Simulation summary

orthorhombic Mg4GaSn3 (Pmm2)
functional: r2SCAN
number of electrons in occupied 5p states per Sn atom: 3.5
mean energy of the filled tin 5p states measured from the Fermi level: -3.09 eV

orthorhombic CuInSb2Se5 (Cmc21)
functional: r²SCAN+rVV10
number of electrons in occupied 3d states per Cu atom: 9.7
occupied Cu 3d band centre relative to the VBM: -2.03 eV
number of electrons in occupied 5s states per In atom: 1.0
occupied In 5s band centre relative to the VBM: -6.27 eV
number of electrons in occupied 5p states per In atom: 1.6
number of electrons in occupied 5s states per Sb atom: 1.9

VRh6Ga (P4/mmm)
functional: r2SCAN
number of electrons in occupied 4p states per Ga atom: 2.1
mean energy of the filled gallium 4p states measured from the Fermi level: -3.94 eV

orthorhombic TaNb2Mo2 (Cmcm)
functional: r2SCAN
number of electrons in occupied 5d states per Ta atom: 3.9
mean energy of the filled tantalum 5d states measured from the Fermi level: -1.96 eV
number of electrons in occupied 4d states per Nb atom: 4.2
mean energy of the filled niobium 4d states measured from the Fermi level: -1.93 eV
number of electrons in occupied 4d states per Mo atom: 5.3
mean energy of the filled molybdenum 4d states measured from the Fermi level: -1.93 eV

orthorhombic EuCrGeO5 (Pbam)
functional: r²SCAN+U
number of electrons in occupied 4s states per Ge atom: 0.6
occupied Ge 4s band centre relative to the VBM: -8.39 eV
number of electrons in occupied 4p states per Ge atom: 1.0
occupied Ge 4p band centre relative to the VBM: -5.40 eV
number of electrons in occupied 2p states per O atom: 4.9
occupied O 2p band centre relative to the VBM: -3.49 eV

Ag5ICl8 (I-4m2)
functional: r²SCAN+rVV10
number of electrons in occupied 4d states per Ag atom: 9.8
occupied Ag 4d band centre relative to the VBM: -2.40 eV
number of electrons in occupied 5p states per I atom: 4.1
number of electrons in occupied 3p states per Cl atom: 5.5
occupied Cl 3p band centre relative to the VBM: -2.97 eV

CrPd6Sb (P4/mmm)
functional: r2SCAN
number of electrons in occupied 5p states per Sb atom: 3.0
mean energy of the filled antimony 5p states measured from the Fermi level: -4.93 eV

monoclinic NaZn(CO3)(OH) (Pc)
functional: r2SCAN
number of electrons in occupied 3d states per Zn atom: 9.9
occupied Zn 3d band centre relative to the VBM: -4.24 eV
number of electrons in occupied 1s states per H atom: 0.3
occupied H 1s band centre relative to the VBM: -6.45 eV
number of electrons in occupied 2p states per C atom: 1.4
occupied C 2p band centre relative to the VBM: -6.11 eV

orthorhombic BaMg2ZnSe4 (Cmcm)
functional: r²SCAN+rVV10
number of electrons in occupied 5p states per Ba atom: 6.0
occupied Ba 5p band centre relative to the VBM: -12.62 eV
number of electrons in occupied 3d states per Zn atom: 10
occupied Zn 3d band centre relative to the VBM: -6.84 eV
number of electrons in occupied 4p states per Se atom: 5.4
occupied Se 4p band centre relative to the VBM: -2.06 eV

tetragonal ScCoSn (P4/nmm)
functional: r2SCAN
number of electrons in occupied 3d states per Sc atom: 1.9
mean energy of the filled scandium 3d states measured from the Fermi level: -1.86 eV
number of electrons in occupied 3d states per Co atom: 7.9
mean energy of the filled cobalt 3d states measured from the Fermi level: -2.17 eV
number of electrons in occupied 5s states per Sn atom: 1.4
mean energy of the filled tin 5s states measured from the Fermi level: -7.88 eV

monoclinic phosphorus oxynitride (PON) (Cc)
functional: r2SCAN
number of electrons in occupied 3p states per P atom: 1.3
occupied P 3p band centre relative to the VBM: -7.55 eV
number of electrons in occupied 2p states per O atom: 4.7
occupied O 2p band centre relative to the VBM: -5.62 eV
number of electrons in occupied 2p states per N atom: 4.4
occupied N 2p band centre relative to the VBM: -3.27 eV

triclinic Zn9Mn3(PO4)8 (P-1)
functional: r²SCAN+U
number of electrons in occupied 3d states per Zn atom: 9.9
occupied Zn 3d band centre relative to the VBM: -5.21 eV
number of electrons in occupied 3d states per Mn atom: 5.2
occupied Mn 3d band centre relative to the VBM: -2.01 eV
number of electrons in occupied 3p states per P atom: 1.0
occupied P 3p band centre relative to the VBM: -6.33 eV

orthorhombic Ba2AgHfS5 (Cmc21)
functional: r²SCAN+rVV10
number of electrons in occupied 4d states per Ag atom: 9.6
mean energy of the filled silver 4d states measured from the Fermi level: -3.85 eV
number of electrons in occupied 5p states per Ba atom: 6.0
mean energy of the filled barium 5p states measured from the Fermi level: -12.11 eV
number of electrons in occupied 5d states per Hf atom: 2.5
number of electrons in occupied 3p states per S atom: 5.0

C6H6N4O3Pb (P21/c)
functional: r²SCAN+rVV10
number of electrons in occupied 6s states per Pb atom: 1.9
occupied Pb 6s band centre relative to the VBM: -5.95 eV
number of electrons in occupied 6p states per Pb atom: 0.9
occupied Pb 6p band centre relative to the VBM: -4.39 eV
number of electrons in occupied 2p states per C atom: 2.6
occupied C 2p band centre relative to the VBM: -5.56 eV

C15H9BrN6O8 (P-1)
functional: r²SCAN+rVV10
number of electrons in occupied 2p states per N atom: 2.2
occupied N 2p band centre relative to the VBM: -7.91 eV
number of electrons in occupied 4p states per Br atom: 5.7
occupied Br 4p band centre relative to the VBM: -0.10 eV

Zn5Ga4Al (Pmmn)
functional: r2SCAN
number of electrons in occupied 3p states per Al atom: 2.5
mean energy of the filled aluminum 3p states measured from the Fermi level: -4.01 eV

hexagonal MnPtGe (P-6m2)
functional: r2SCAN
number of electrons in occupied 4p states per Ge atom: 3.1
mean energy of the filled germanium 4p states measured from the Fermi level: -4.53 eV

tetragonal LaZr4Zn5 (P4/mmm)
functional: r2SCAN
number of electrons in occupied 5d states per La atom: 2.7
mean energy of the filled lanthanum 5d states measured from the Fermi level: -1.64 eV
number of electrons in occupied 4f states per La atom: 0.2
mean energy of the filled lanthanum 4f states measured from the Fermi level: -0.98 eV
number of electrons in occupied 4d states per Zr atom: 3.5
mean energy of the filled zirconium 4d states measured from the Fermi level: -1.66 eV

orthorhombic NbRhPt3 (Cmcm)
functional: r2SCAN
number of electrons in occupied 4d states per Nb atom: 4.0
mean energy of the filled niobium 4d states measured from the Fermi level: -3.59 eV
number of electrons in occupied 4d states per Rh atom: 8.3
mean energy of the filled rhodium 4d states measured from the Fermi level: -2.84 eV
number of electrons in occupied 5d states per Pt atom: 8.9
mean energy of the filled platinum 5d states measured from the Fermi level: -3.80 eV

monoclinic Ba2Zn2Al3 (C2/m)
functional: r2SCAN
number of electrons in occupied 5p states per Ba atom: 6.0
mean energy of the filled barium 5p states measured from the Fermi level: -13.94 eV
number of electrons in occupied 3d states per Zn atom: 10
mean energy of the filled zinc 3d states measured from the Fermi level: -7.51 eV
number of electrons in occupied 3p states per Al atom: 3.0
mean energy of the filled aluminum 3p states measured from the Fermi level: -2.37 eV

ZrCu4Si2 (P42/mnm)
functional: r2SCAN
number of electrons in occupied 4d states per Zr atom: 3.3
mean energy of the filled zirconium 4d states measured from the Fermi level: -2.45 eV
number of electrons in occupied 3d states per Cu atom: 9.7
mean energy of the filled copper 3d states measured from the Fermi level: -3.80 eV
number of electrons in occupied 3p states per Si atom: 3.4
mean energy of the filled silicon 3p states measured from the Fermi level: -3.91 eV

orthorhombic Mg3Au4Zn4 (Immm)
functional: r2SCAN
number of electrons in occupied 5d states per Au atom: 9.8
mean energy of the filled gold 5d states measured from the Fermi level: -5.15 eV
number of electrons in occupied 3d states per Zn atom: 10
mean energy of the filled zinc 3d states measured from the Fermi level: -7.56 eV

triclinic C13H13N4O7P (P-1)
functional: r²SCAN+rVV10
number of electrons in occupied 2p states per O atom: 4.4
occupied O 2p band centre relative to the VBM: -3.95 eV
number of electrons in occupied 2p states per N atom: 2.5
occupied N 2p band centre relative to the VBM: -6.49 eV

monoclinic KBeCmF6 (P21/m)
functional: r2SCAN
number of electrons in occupied 3p states per K atom: 6.0
occupied K 3p band centre relative to the VBM: -11.40 eV
number of electrons in occupied 6d states per curium atom: 0.9
ε_6d − E_VBM (Cm, occupied states): -4.14 eV
number of electrons in occupied 5f states per curium atom: 7.1
ε_5f − E_VBM (Cm, occupied states): -0.19 eV